{"formula": "wurtzite AlN", "sg": "P63mc", "case": "Cl(i), defect charge +1, concentration 1e20 cm⁻³, carrier-phonon scattering not included", "xc": "r²SCAN + T-matrix and Boltzmann transport", "remark": "this method missed its lab check on dopants that give free carriers; the defect's scattering is probably a little low", "average rate of phonon scattering by defects at 2 THz [ns⁻¹]": 1.1, "average rate of phonon scattering by defects at 3 THz [ns⁻¹]": 8.9, "average rate of phonon scattering by defects at 4 THz [ns⁻¹]": 100, "average rate of phonon scattering by defects at 6 THz [ns⁻¹]": 150, "average rate of phonon scattering by defects at 8 THz [ns⁻¹]": 140, "average rate of phonon scattering by defects at 12 THz [ns⁻¹]": 150}
{"formula": "β-Si3N4", "case": "Al(i), defect charge +3, concentration 1e20 cm⁻³, carrier-phonon scattering not included", "xc": "HSE06 (partly with r²SCAN force constants) + T-matrix and Boltzmann transport", "remark": "the same calculation in r2SCAN missed its lab check on dopants that give free carriers; the defect's scattering is probably a little low; this method makes the pure crystal's conductivity far too high", "average rate of phonon scattering by defects at 2 THz [ns⁻¹]": 0.52, "average rate of phonon scattering by defects at 3 THz [ns⁻¹]": 6.2, "average rate of phonon scattering by defects at 4 THz [ns⁻¹]": 140, "average rate of phonon scattering by defects at 6 THz [ns⁻¹]": 88, "average rate of phonon scattering by defects at 8 THz [ns⁻¹]": 92, "average rate of phonon scattering by defects at 12 THz [ns⁻¹]": 66}
{"formula": "diamond cubic Si", "sg": "Fd-3m", "case": "N(i), charge state q = 0, spin S = 1/2, defect density 1×10²⁰ cm⁻³", "xc": "HSE06 (partly with r²SCAN force constants) + T-matrix and Boltzmann transport", "remark": "the same calculation in r2SCAN missed its lab check; leaves out scattering by the defect's spin or reorientation; from a small supercell, whose images affect the defect strongly", "average rate of phonon scattering by defects at 1 THz [ns⁻¹]": 0.056, "average rate of phonon scattering by defects at 1.5 THz [ns⁻¹]": 0.32, "average rate of phonon scattering by defects at 2 THz [ns⁻¹]": 1.3, "average rate of phonon scattering by defects at 3 THz [ns⁻¹]": 40, "average rate of phonon scattering by defects at 4 THz [ns⁻¹]": 110, "average rate of phonon scattering by defects at 6 THz [ns⁻¹]": 95}
{"formula": "cubic MgO", "sg": "Fm-3m", "case": "N(O), defect density 1e20 cm-3, +1 charge state, 2 unpaired spins, electron-phonon scattering not included", "xc": "r²SCAN + T-matrix and Boltzmann transport", "remark": "this method missed its lab check on dopants that give free carriers; the defect's scattering is probably a little low; leaves out scattering by the defect's spin or reorientation", "average rate of phonon scattering by defects at 2 THz [ns⁻¹]": 2.3, "average rate of phonon scattering by defects at 3 THz [ns⁻¹]": 13, "average rate of phonon scattering by defects at 4 THz [ns⁻¹]": 41, "average rate of phonon scattering by defects at 6 THz [ns⁻¹]": 110, "average rate of phonon scattering by defects at 8 THz [ns⁻¹]": 120, "average rate of phonon scattering by defects at 12 THz [ns⁻¹]": 130}
{"formula": "wurtzite BeO", "sg": "P63mc", "case": "Mg(Be), neutral, defect concentration 1 × 10²⁰ cm⁻³", "xc": "PBEsol (partly with r²SCAN force constants) + T-matrix and Boltzmann transport", "remark": "the same calculation in r2SCAN missed its lab check", "average rate of phonon scattering by defects at 3 THz [ns⁻¹]": 1.1, "average rate of phonon scattering by defects at 4 THz [ns⁻¹]": 5.6, "average rate of phonon scattering by defects at 6 THz [ns⁻¹]": 150, "average rate of phonon scattering by defects at 8 THz [ns⁻¹]": 160, "average rate of phonon scattering by defects at 12 THz [ns⁻¹]": 71, "average rate of phonon scattering by defects at 16 THz [ns⁻¹]": 52}
{"formula": "beta-Ga2O3", "case": "Ni(Ga), octahedral Ga site, charge -1, 2 unpaired electrons, no free-carrier scattering, 1e20 defects/cm³", "xc": "HSE06 (partly with r²SCAN force constants) + T-matrix and Boltzmann transport", "remark": "the same calculation in r2SCAN missed its lab check on dopants that give free carriers; the defect's scattering is probably a little low; leaves out scattering by the defect's spin or reorientation; the longest shear waves are probably too slow", "average rate of phonon scattering by defects at 1 THz [ns⁻¹]": 0.041}
{"formula": "4H-SiC", "case": "Rh(Si), 4H, hex. Si site, net charge +1, 1E+20 defects/cc, excl. free-carrier scattering", "xc": "PBEsol (partly with r²SCAN force constants) + T-matrix and Boltzmann transport", "remark": "the same calculation in r2SCAN missed its lab check on dopants that give free carriers; the defect's scattering is probably a little low; from a small supercell, whose images affect the defect strongly", "average rate of phonon scattering by defects at 2 THz [ns⁻¹]": 1.1, "average rate of phonon scattering by defects at 3 THz [ns⁻¹]": 13, "average rate of phonon scattering by defects at 4 THz [ns⁻¹]": 380, "average rate of phonon scattering by defects at 6 THz [ns⁻¹]": 81, "average rate of phonon scattering by defects at 8 THz [ns⁻¹]": 70, "average rate of phonon scattering by defects at 12 THz [ns⁻¹]": 86}
{"formula": "zinc-blende InP", "sg": "F-43m", "case": "Ga on In's site, neutral, 1e20 defects/cm³", "xc": "PBEsol (partly with r²SCAN force constants) + T-matrix and Boltzmann transport", "remark": "the same calculation in r2SCAN missed its lab check", "average rate of phonon scattering by defects at 0.5 THz [ns⁻¹]": 0.018, "average rate of phonon scattering by defects at 1 THz [ns⁻¹]": 0.47, "average rate of phonon scattering by defects at 1.5 THz [ns⁻¹]": 5.6, "average rate of phonon scattering by defects at 2 THz [ns⁻¹]": 31, "average rate of phonon scattering by defects at 3 THz [ns⁻¹]": 23}
{"formula": "zinc-blende AlP", "sg": "F-43m", "case": "Zr(Al), defect charge +1, concentration 1e20 cm⁻³, carrier-phonon scattering not included", "xc": "HSE06 (partly with r²SCAN force constants) + T-matrix and Boltzmann transport", "remark": "the same calculation in r2SCAN missed its lab check on dopants that give free carriers; the defect's scattering is probably a little low; from a small supercell, whose images affect the defect strongly", "average rate of phonon scattering by defects at 1 THz [ns⁻¹]": 0.53, "average rate of phonon scattering by defects at 1.5 THz [ns⁻¹]": 4.2, "average rate of phonon scattering by defects at 2 THz [ns⁻¹]": 38, "average rate of phonon scattering by defects at 3 THz [ns⁻¹]": 150, "average rate of phonon scattering by defects at 4 THz [ns⁻¹]": 100, "average rate of phonon scattering by defects at 6 THz [ns⁻¹]": 76}
{"formula": "cubic BN", "sg": "F-43m", "case": "As(B), defect charge +2, concentration 1e20 cm⁻³, carrier-phonon scattering not included", "xc": "PBEsol (partly with r²SCAN force constants) + T-matrix and Boltzmann transport", "remark": "the same calculation in r2SCAN missed its lab check on dopants that give free carriers; the defect's scattering is probably a little low; from a small supercell, whose images affect the defect strongly", "average rate of phonon scattering by defects at 3 THz [ns⁻¹]": 0.86, "average rate of phonon scattering by defects at 4 THz [ns⁻¹]": 3.6, "average rate of phonon scattering by defects at 6 THz [ns⁻¹]": 57, "average rate of phonon scattering by defects at 8 THz [ns⁻¹]": 560, "average rate of phonon scattering by defects at 12 THz [ns⁻¹]": 92, "average rate of phonon scattering by defects at 16 THz [ns⁻¹]": 88}
{"formula": "alpha-Al2O3", "sg": "R-3c", "case": "P on O's site, charge +5, P relaxed off the site, like an interstitial beside a vacancy, no free-carrier scattering, 1e20 defects/cm³", "xc": "HSE06 (partly with r²SCAN force constants) + T-matrix and Boltzmann transport", "remark": "the same calculation in r2SCAN missed its lab check on dopants that give free carriers; the defect's scattering is probably a little low", "average rate of phonon scattering by defects at 2 THz [ns⁻¹]": 5.4, "average rate of phonon scattering by defects at 3 THz [ns⁻¹]": 41, "average rate of phonon scattering by defects at 4 THz [ns⁻¹]": 350, "average rate of phonon scattering by defects at 6 THz [ns⁻¹]": 380, "average rate of phonon scattering by defects at 8 THz [ns⁻¹]": 330, "average rate of phonon scattering by defects at 12 THz [ns⁻¹]": 320}
{"formula": "rhombohedral GaInZnO4", "sg": "R3m", "case": "Li(Zn), ordered structure, -1 charge state, defect concentration 1×10²⁰ cm⁻³, electron-phonon scattering neglected", "xc": "r²SCAN + T-matrix and Boltzmann transport", "remark": "this method missed its lab check on dopants that give free carriers; the defect's scattering is probably a little low; the real, disordered material conducts heat much less well", "average rate of phonon scattering by defects at 0.5 THz [ns⁻¹]": 0.0057, "average rate of phonon scattering by defects at 1 THz [ns⁻¹]": 0.098, "average rate of phonon scattering by defects at 1.5 THz [ns⁻¹]": 0.52, "average rate of phonon scattering by defects at 2 THz [ns⁻¹]": 2.0, "average rate of phonon scattering by defects at 3 THz [ns⁻¹]": 24, "average rate of phonon scattering by defects at 4 THz [ns⁻¹]": 39}
{"formula": "zinc-blende GeSi", "sg": "F-43m", "case": "Sb(Si), ordered structure, +1 charge state, defect concentration 1×10²⁰ cm⁻³, electron-phonon scattering neglected", "xc": "HSE06 (partly with r²SCAN force constants) + T-matrix and Boltzmann transport", "remark": "the same calculation in r2SCAN missed its lab check on dopants that give free carriers; the real, disordered material conducts heat much less well", "average rate of phonon scattering by defects at 0.5 THz [ns⁻¹]": 0.017, "average rate of phonon scattering by defects at 1 THz [ns⁻¹]": 0.36, "average rate of phonon scattering by defects at 1.5 THz [ns⁻¹]": 3.3, "average rate of phonon scattering by defects at 2 THz [ns⁻¹]": 44, "average rate of phonon scattering by defects at 3 THz [ns⁻¹]": 59, "average rate of phonon scattering by defects at 4 THz [ns⁻¹]": 34}
{"formula": "bixbyite In2O3", "sg": "Ia-3", "case": "Nb(In), indium site of C2 point symmetry, charge q = +2, scattering from mobile carriers omitted, [defect] = 1 × 10²⁶ m⁻³", "xc": "r²SCAN + T-matrix and Boltzmann transport", "remark": "this method missed its lab check on dopants that give free carriers; the defect's scattering is probably a little low", "average rate of phonon scattering by defects at 0.5 THz [ns⁻¹]": 0.021, "average rate of phonon scattering by defects at 1 THz [ns⁻¹]": 0.33, "average rate of phonon scattering by defects at 1.5 THz [ns⁻¹]": 1.7, "average rate of phonon scattering by defects at 2 THz [ns⁻¹]": 6.0, "average rate of phonon scattering by defects at 3 THz [ns⁻¹]": 41, "average rate of phonon scattering by defects at 4 THz [ns⁻¹]": 53}
{"formula": "wurtzite InN", "sg": "P63mc", "case": "H(i), defect charge +1, concentration 1e20 cm⁻³, carrier-phonon scattering not included", "xc": "HSE06 (partly with r²SCAN force constants) + T-matrix and Boltzmann transport", "remark": "the same calculation in r2SCAN missed its lab check on dopants that give free carriers; the defect's scattering is probably a little low; from a small supercell, whose images affect the defect strongly; rough, as an atom is too loosely held to be harmonic", "average rate of phonon scattering by defects at 0.5 THz [ns⁻¹]": 0.013, "average rate of phonon scattering by defects at 1 THz [ns⁻¹]": 0.25, "average rate of phonon scattering by defects at 1.5 THz [ns⁻¹]": 2.0, "average rate of phonon scattering by defects at 2 THz [ns⁻¹]": 18, "average rate of phonon scattering by defects at 3 THz [ns⁻¹]": 45, "average rate of phonon scattering by defects at 4 THz [ns⁻¹]": 34}
{"formula": "wurtzite ZnO", "sg": "P63mc", "case": "Ti(Zn), defect charge +2, concentration 1e20 cm⁻³, carrier-phonon scattering not included", "xc": "PBEsol (partly with r²SCAN force constants) + T-matrix and Boltzmann transport", "remark": "the same calculation in r2SCAN missed its lab check on dopants that give free carriers; the defect's scattering is probably a little low; the longest shear waves are probably too slow", "average rate of phonon scattering by defects at 0.5 THz [ns⁻¹]": 0.030, "average rate of phonon scattering by defects at 1 THz [ns⁻¹]": 0.32}
{"formula": "cubic C", "sg": "Fd-3m", "case": "Li(i), defect charge -1, concentration 1e20 cm⁻³, carrier-phonon scattering not included", "xc": "PBEsol (partly with r²SCAN force constants) + T-matrix and Boltzmann transport", "remark": "the same calculation in r2SCAN missed its lab check on dopants that give free carriers; from a small supercell, whose images affect the defect strongly", "average rate of phonon scattering by defects at 4 THz [ns⁻¹]": 0.26, "average rate of phonon scattering by defects at 6 THz [ns⁻¹]": 1.5, "average rate of phonon scattering by defects at 8 THz [ns⁻¹]": 5.7, "average rate of phonon scattering by defects at 12 THz [ns⁻¹]": 55, "average rate of phonon scattering by defects at 16 THz [ns⁻¹]": 160, "average rate of phonon scattering by defects at 24 THz [ns⁻¹]": 110}
{"formula": "cubic BAs", "sg": "F-43m", "case": "Sn(As), defect charge -1, concentration 1e20 cm⁻³, carrier-phonon scattering not included", "xc": "PBEsol (partly with r²SCAN force constants) + T-matrix and Boltzmann transport", "remark": "the same calculation in r2SCAN missed its lab check on dopants that give free carriers", "average rate of phonon scattering by defects at 1.5 THz [ns⁻¹]": 0.14, "average rate of phonon scattering by defects at 2 THz [ns⁻¹]": 0.60, "average rate of phonon scattering by defects at 3 THz [ns⁻¹]": 9.5, "average rate of phonon scattering by defects at 4 THz [ns⁻¹]": 84, "average rate of phonon scattering by defects at 6 THz [ns⁻¹]": 35, "average rate of phonon scattering by defects at 8 THz [ns⁻¹]": 25}
{"formula": "zinc-blende ZnSe", "sg": "F-43m", "case": "Be(Zn), neutral, defect concentration 1 × 10²⁰ cm⁻³", "xc": "PBEsol (partly with r²SCAN force constants) + T-matrix and Boltzmann transport", "remark": "the same calculation in r2SCAN missed its lab check; a lower structure may have been missed; this charge state may not be the stable one", "average rate of phonon scattering by defects at 0.5 THz [ns⁻¹]": 0.027, "average rate of phonon scattering by defects at 1 THz [ns⁻¹]": 0.63, "average rate of phonon scattering by defects at 1.5 THz [ns⁻¹]": 5.3, "average rate of phonon scattering by defects at 2 THz [ns⁻¹]": 23, "average rate of phonon scattering by defects at 3 THz [ns⁻¹]": 81}
{"formula": "wurtzite GaN", "sg": "P63mc", "case": "Fe(Ga), defect density 1e20 cm-3, +1 charge state, 4 unpaired spins, electron-phonon scattering not included", "xc": "r²SCAN + T-matrix and Boltzmann transport", "remark": "this method missed its lab check on dopants that give free carriers; the defect's scattering is probably a little low; leaves out scattering by the defect's spin or reorientation; sensitive to a small gap between the defect's levels", "average rate of phonon scattering by defects at 1 THz [ns⁻¹]": 0.17, "average rate of phonon scattering by defects at 1.5 THz [ns⁻¹]": 0.88, "average rate of phonon scattering by defects at 2 THz [ns⁻¹]": 2.8, "average rate of phonon scattering by defects at 3 THz [ns⁻¹]": 13, "average rate of phonon scattering by defects at 4 THz [ns⁻¹]": 24, "average rate of phonon scattering by defects at 6 THz [ns⁻¹]": 37}
{"formula": "zinc-blende InAs", "sg": "F-43m", "case": "F(i), defect charge -1, concentration 1e20 cm⁻³, carrier-phonon scattering not included", "xc": "HSE06 (partly with r²SCAN force constants) + T-matrix and Boltzmann transport", "remark": "the same calculation in r2SCAN missed its lab check on dopants that give free carriers; the defect's scattering is probably a little low", "average rate of phonon scattering by defects at 0.5 THz [ns⁻¹]": 0.061, "average rate of phonon scattering by defects at 1 THz [ns⁻¹]": 2.2, "average rate of phonon scattering by defects at 1.5 THz [ns⁻¹]": 61, "average rate of phonon scattering by defects at 2 THz [ns⁻¹]": 31}
{"formula": "diamond-cubic Ge", "case": "Pd(Ge), neutral, defect concentration 1 × 10²⁰ cm⁻³", "xc": "r²SCAN + T-matrix and Boltzmann transport", "remark": "this method missed its lab check; the change in the bonds probably reaches beyond the atoms calculated; rough, as its electronic state depends on the k-points; rough, as an atom is too loosely held to be harmonic; rough, as its distortion may be an artifact of one k-point", "average rate of phonon scattering by defects at 0.5 THz [ns⁻¹]": 16, "average rate of phonon scattering by defects at 1 THz [ns⁻¹]": 290, "average rate of phonon scattering by defects at 1.5 THz [ns⁻¹]": 34, "average rate of phonon scattering by defects at 2 THz [ns⁻¹]": 72, "average rate of phonon scattering by defects at 3 THz [ns⁻¹]": 81, "average rate of phonon scattering by defects at 4 THz [ns⁻¹]": 19}
{"formula": "zinc-blende GaAs", "sg": "F-43m", "case": "Co on Ga's site, charge -1, 3 unpaired electrons, no free-carrier scattering, 1e20 defects/cm³", "xc": "HSE06 (partly with r²SCAN force constants) + T-matrix and Boltzmann transport", "remark": "the same calculation in r2SCAN missed its lab check on dopants that give free carriers; the defect's scattering is probably a little low; leaves out scattering by the defect's spin or reorientation; the change in the bonds probably reaches beyond the atoms calculated", "average rate of phonon scattering by defects at 0.5 THz [ns⁻¹]": 0.012, "average rate of phonon scattering by defects at 1 THz [ns⁻¹]": 0.21, "average rate of phonon scattering by defects at 1.5 THz [ns⁻¹]": 1.4, "average rate of phonon scattering by defects at 2 THz [ns⁻¹]": 7.4, "average rate of phonon scattering by defects at 3 THz [ns⁻¹]": 6.5, "average rate of phonon scattering by defects at 4 THz [ns⁻¹]": 3.0}
{"formula": "cubic AlSb", "case": "Ge(Al), defect charge +1, concentration 1e20 cm⁻³, carrier-phonon scattering not included", "xc": "HSE06 (partly with r²SCAN force constants) + T-matrix and Boltzmann transport", "remark": "the same calculation in r2SCAN missed its lab check on dopants that give free carriers; the defect's scattering is probably a little low", "average rate of phonon scattering by defects at 0.5 THz [ns⁻¹]": 0.012, "average rate of phonon scattering by defects at 1 THz [ns⁻¹]": 0.25, "average rate of phonon scattering by defects at 1.5 THz [ns⁻¹]": 2.2, "average rate of phonon scattering by defects at 2 THz [ns⁻¹]": 13, "average rate of phonon scattering by defects at 3 THz [ns⁻¹]": 12}
{"formula": "zinc-blende AlAs", "sg": "F-43m", "case": "Sb on Al's site, charge +2, no free-carrier scattering, 1e20 defects/cm³", "xc": "r²SCAN + T-matrix and Boltzmann transport", "remark": "this method missed its lab check on dopants that give free carriers; the defect's scattering is probably a little low", "average rate of phonon scattering by defects at 0.5 THz [ns⁻¹]": 0.031, "average rate of phonon scattering by defects at 1 THz [ns⁻¹]": 0.72, "average rate of phonon scattering by defects at 1.5 THz [ns⁻¹]": 6.7, "average rate of phonon scattering by defects at 2 THz [ns⁻¹]": 59, "average rate of phonon scattering by defects at 3 THz [ns⁻¹]": 78, "average rate of phonon scattering by defects at 4 THz [ns⁻¹]": 46}